Calculated properties

compound  space group  case  method  remark  result
CuCl surface with (110) orientation  -  ligand transfer Cl* + Ga(CH3)3 → CH3* + GaCl(CH3)2, which hands CH3 to a top Cu atom (originally bonded to 3 Cl), 1.60 nm^2 surface supercell  r²SCAN+rVV10  other bonds change too; the product has a lower form; the whole slab distorted, so it may not be the real surface  zero-point correction to the reaction energy (from the separated reactants to the separated products) 0.00 eV
a stack of α-In2Se3 (fourfold side up), α-In2Se3 (fourfold side down) and α-In2Se3 (fourfold side down) (bottom to top) in AcBbA CaAbC BcCaB stacking  -  sites lettered from the bottom, anions in capitals  rev-vdW-DF2 with spin-orbit coupling  not checked against measurements; rough, as the gap is nearly or fully closed  valence band maximum relative to the vacuum above (at 0.30 of the way from Γ to M) -6.458 eV; share of the valence band maximum on layer 1 from the bottom 0.00 %; share of the valence band maximum on layer 2 from the bottom 0.00 %; share of the valence band maximum on layer 3 from the bottom 100 %; conduction band minimum relative to the vacuum above (at 0.08 of the way from Γ to K) -6.471 eV; share of the conduction band minimum on layer 1 from the bottom 4 %
non-crystalline Ga-Zn oxide of metal composition Ga:Zn = 1:1  -  O atom (bonded to 1 Ga and 2 Zn; 3.87 Å from the defect) at an O vacancy holding one H (charge -1; as H on metal; the missing O was bonded to 2 Ga and 1 Zn; nearest metals Ga at 1.4 Å, Ga at 2.0 Å, Zn at 2.0 Å, Ga at 3.3 Å and Ga at 3.5 Å)  r²SCAN  not checked against measurements; a learned potential made the glass; metals trap two of the electrons; includes a lasting rearrangement of the glass; without the cell's charged background, about 0.2 eV higher per unit of positive charge; with the core hole its sign may differ  initial-state O 1s binding-energy shift (relative to its element's mean in the defect-free film) -0.55 eV; initial-state O 1s binding-energy shift (relative to the same atom without the defect) -0.04 eV
monoclinic ZrO2  -  Ca–Ti defect pair (Ca_Zr–Ti_Zr), charge -1, spin 1/2, about C1 symmetry, nucleus: Zr with 7 O at 1.99 to 2.35 Å, 2.19 Å from the atom with the most spin  HSE  this charge is never the stable one; the isotropic part is numerically unsure by about 3 MHz; the isotropic part lacks core polarization  principal ⁹¹Zr hyperfine value (smallest in size) 11.9 MHz; principal ⁹¹Zr hyperfine value (middle in size) 13.6 MHz; principal ⁹¹Zr hyperfine value (largest in size) 14.0 MHz
amorphous mixed oxide of indium, gallium and zinc in the atomic proportions 1:3:6  -  Zn atom (bonded to 4 O; 3.29 Å from the defect) at interstitial H (charge -1; as H on metal; nearest metals Zn at 1.6 Å, Zn at 1.8 Å, Ga at 2.5 Å, Zn at 3.1 Å and Zn at 3.3 Å)  r²SCAN  not checked against measurements; a learned potential made the glass; usually not the lowest form at this charge; without the cell's charged background, about 0.2 eV higher per unit of positive charge; with the core hole its sign may differ  initial-state Zn 1s binding-energy shift (relative to its element's mean in the defect-free film) -0.02 eV; initial-state Zn 1s binding-energy shift (relative to the same atom without the defect) 0.02 eV
thermal ALD of Mo on Mo(110) from Mo(PhMe)2, then O3, then H2  -  doses: 10 Pa for 2 s then 100 Pa for 10 s then 100 Pa for 10 s, with 5 s purges  a mean-field microkinetic model on rev-vdW-DF2 (worse than guessing on published processes)  this model missed its lab check; depends on steps whose barriers are unknown; the model has no sink for the precursor's carbon, so any that stays limits growth; saturation is unsure, as dense layers rebuild the surface; self-limited growth  net Mo growth per cycle (400 °C) 1.0 atoms/nm²
amorphous In-Ga-Zn oxide (In:Ga:Zn = 5:1:6)  -  Zn atom (neighbours O at 1.95, 2.01, 2.08, 2.09 and 2.33 Å; nearest metal Zn at 2.83 Å; 3.82 Å from the defect) at interstitial H (charge +1; as a hydroxyl; nearest metals In at 2.6 Å, Zn at 2.7 Å, In at 2.8 Å, In at 2.8 Å and Ga at 2.9 Å)  r²SCAN  not checked against measurements; a learned potential made the glass; without the cell's charged background, about 0.2 eV higher per unit of positive charge; with the core hole its sign may differ  initial-state Zn 1s binding-energy shift (relative to its element's mean in the defect-free film) 0.09 eV; initial-state Zn 1s binding-energy shift (relative to the same atom without the defect) 0.30 eV
a single Co adatom on Au(111) under 3% of biaxial compression  -  -  transition-state theory on PBEsol with r²SCAN+rVV10's prefactor  not checked against measurements; only a scale, as the barrier is under 3 kT  rate per path of hopping in the easiest direction (100 °C) 2.2e+11 s⁻¹; rate per path of hopping in the easiest direction (250 °C) 4.3e+11 s⁻¹; rate per path of hopping in the easiest direction (400 °C) 6.4e+11 s⁻¹
sapphire (Al2O3)  -  interstitial Ni (Ni_i), charge -1, spin 1/2, about C1 symmetry, nucleus: Ni with 3 O at 1.97 to 2.22 Å and 4 Al at 2.18 to 2.28 Å, part of the defect and with the most spin  HSE  transition-metal guests' couplings missed their lab check; this charge is never the stable one  isotropic ⁶¹Ni hyperfine coupling a -784 MHz; axial ⁶¹Ni hyperfine coupling b (A∥ = a + 2b) -16.2 MHz
vitreous Si2N2O  -  reaction Si-N + H2S → Si-SH + H-N of one molecule with one Si-N bond, attack at Si bearing 3 N and 1 O, one 1.69 Å bond chosen as representative, leaving N attached to 3 Si with its other bonds 121° and 139° from it  r²SCAN+rVV10  a learned potential made the glass; the attacked bond doesn't fully break  theoretical gap of the cell at Γ (at the transition state) 3.57 eV; theoretical gap of the cell at Γ (in the product) 3.58 eV
Zr(OH)2Cl2 + H2O → Zr(OH)3Cl + HCl TS (protolysis, gas phase)  -  along the singlet reaction coordinate  ωB97X-D3(BJ)  -  magnitude of the imaginary frequency 300 cm-1; total Hirshfeld charge on the first reactant's atoms 0.03 e
Al3Sc  #221  Bi substitutional on Sc (Bi_Sc)  optB86b-vdW on r²SCAN geometries  not checked against measurements  solution energy (against bulk Bi and bulk Sc) 4.68 eV